First-principles data

BEEF-vdW against the same mixture relaxed again run on CuHgTeI (space group Pmma), compare: mixture (remark: relaxed again to a c axis 7% longer than its try's) finished: energy in BEEF-vdW above the mixture of its competing phases = -5 meV per atom
BEEF-vdW against the same mixture relaxed again run on Ca₁₅Ge₉O₃₂ (space group P1), compare: mixture finished: energy in BEEF-vdW above the mixture of its competing phases = 13 meV per atom